Calculated properties

Task: estimate the r²SCAN result for YZrGe (I4/mmm).
Answer: net magnetic moment μ 0.25 μB/atom

Q: What does r²SCAN+U give for a neutral vacancy on the oxygen sublattice in monoclinic Mo2V4O13 (C2/m) (O-rich)?
A: The defect formation enthalpy ΔH_f is 2.55 eV.

Q: What does a fit to the RPA's screening (on r²SCAN's bands) give for rock-salt ScN (Fm-3m)?
A: The screening wave vector is 1.47 Å⁻¹.

Task: estimate the r²SCAN result for tetragonal PdBaGe3(100) (I4mm).
Answer: surface energy 0.74 J/m^2

Q: What does RPBE give for the (20-21) surface of Sr2NiGe3 (P6/mmm) (remark: on (20−21), next to Ge, Ni and Sr)?
A: The dissociative adsorption barrier of gas-phase N2 (RPBE) is 2.20 eV, the activation barrier E_a for N2(ads) dissociation calculated with the RPBE functional is 3.03 eV, the RPBE energy of the N2 dissociation transition state relative to the gas-phase molecule and clean surface is 2.205 eV and the E_ads(dissociated N2, adjacent fragments, RPBE) is 1.94 eV.

Q: What does r²SCAN+rVV10 give for monoclinic CdCu2SiSeS3 (Cm)?
A: The average volume per atom is 19.6 A^3/atom.

Task: estimate the r²SCAN+U, without spin-orbit coupling, averaged at 300 K, over all directions result for tetragonal NiBi2O6 (P42/mnm).
Answer: ⟨m_h*⟩ 8.14 m_0

Q: What does r²SCAN give for tetragonal IrMnNdSi2 (P4/nmm) (remark: 4f moments left out)?
A: The largest local moment is 3.71 μ_B, the volume magnetization μ_0M is 0.00 T, the absolute value of the spin polarization at E_F is 0.00 % and the energy advantage of parallel spin alignment over the best alternative arrangement is -82 meV per magnetic atom.

Task: estimate the r²SCAN+rVV10 result for the (100) surface of ScZr2Sb (P42/mmc).
Answer: surface energy 1.56 J/m^2

Task: estimate the r²SCAN+U result for triclinic MoWMg2O6 (P1).
Answer: crystallographic density D_x 6.39 g cm⁻³ and decomposition energy ΔE_d (compound minus competing phases) 59 meV/atom

Q: What does G₀W₀@r²SCAN give for cubic Bi4Au3Nd3 (I-43d) (remark: 4f levels left out)?
A: The calculated E_g (G0W0) is 0.71 eV.

Task: estimate the HSE06, as a correction to r²SCAN+rVV10 result for tetragonal Hg2GeSe4(001) (I-4).
Answer: ionization energy I from DFT-HSE06 5.76 eV and HSE06 electron affinity of the most stable surface 4.47 eV

Task: estimate the r²SCAN result for PrCu4Al8 (I4/mmm).
Answer: K_0 111 GPa

Q: What does r²SCANh give for cubic In31OsP32 (P-43m)?
A: The average volume per atom is 25.6 A^3/atom.

Task: estimate the r²SCAN result for EuGe2-type calcium disilicide.
Answer: net magnetic moment μ 0.00 μB/atom

Q: What does r²SCAN give for orthorhombic TaCsB2O6 (Pmn21)?
A: The net magnetic moment μ is 0.00 μB/atom.

Task: estimate the r²SCAN result for triclinic Cu8Li3(1-10) (P-1).
Answer: surface energy 1.11 J/m^2

Q: What does r²SCAN give for a fluorine interstitial defect in NiAs-type aluminium phosphide (P63/mmc)?
A: The relaxation volume Ω_rel of an interstitial fluorine atom is 22.0 Å^3 and the M_tot(host cell + one F atom) − M_tot(host cell) is 0.00 μ_B.

Task: estimate the r²SCAN+rVV10 result for NaUCl6 (R3).
Answer: E_form -2.05 eV/atom

In experiments on ZnO (Fm-3m), the density is 6.91 g/cm³ (rock salt). In experiments on ZnO (wurtzite, P63mc), the band gap is 3.35 eV (300 K, direct).
Task: estimate the HSE result for rock-salt zinc(II) oxide.
Answer: calculated direct gap E_g^dir 3.92 eV, crystallographic density D_x 6.92 g cm⁻³ and decomposition energy ΔE_d (compound minus competing phases) 132 meV/atom

Task: estimate the r²SCAN+rVV10 result for orthorhombic Nd3S2Br5 (Pnma).
Answer: E_form -2.27 eV/atom

Q: What does r²SCAN+rVV10 give for rhombohedral Sc2GeSe(10-14) (R-3m)?
A: The surface energy is 0.90 J/m^2.

Q: What does strained cells' stresses (r²SCAN+rVV10) give for tetragonal GaCd2CuTe4 (I-42m) (temperature: 300, carriers: holes, doping: 19)?
A: The longitudinal elastic modulus (AMSET input) is 74 GPa.

Q: What does r²SCAN give for hexagonal Pb3AgZr5 (P63/mcm)?
A: The average volume per atom is 22.4 A^3/atom.

Task: estimate the r²SCAN result for tetragonal ZnBe2Zr2 (P4/mbm).
Answer: E_form -0.27 eV/atom

Task: estimate the HSE result for orthorhombic SrSi2O5 (Cmce).
Answer: minimum direct CB1–CB2 splitting near the CBM (HSE06, up to 5 eV) 0.62 eV

Q: What does r²SCAN give for a nickel interstitial defect in tetragonal Co3Fe2 (I4/mmm)?
A: The relaxation volume Ω_rel of an interstitial nickel atom is 18.5 Å^3 and the M_tot(host cell + one Ni atom) − M_tot(host cell) is 1.11 μ_B.

Task: estimate the r²SCAN result for cubic AlCa48Ge7O64 (Fm-3m).
Answer: crystallographic density D_x 3.48 g cm⁻³, decomposition energy ΔE_d (compound minus competing phases) 78 meV/atom, E_coh per atom 5.57 eV/atom and D(E_F) 0.20 per eV per atom

Task: estimate the r²SCAN result for the (001) surface of Fe2Co (I4/mmm).
Answer: work function 3.85 eV

Task: estimate the r²SCAN result for triclinic WAl24B7N32 (P1).
Answer: E_form -1.29 eV/atom

Q: What does the study of a defect (r²SCAN, against HSE06's band edges) give for interstitial Co in wurtzite GaN (P63mc)?
A: The energy of formation of the defect with the Fermi energy at the gap centre, in the growth limit that favours it is 4.37 eV and the interstitial formation energy at mid-gap (elemental reference) is 4.27 eV.

Task: estimate the r²SCAN result for tetragonal InZn2AgTe4 (I-42m).
Answer: γ_(001) for the most stable termination 0.337 J/m^2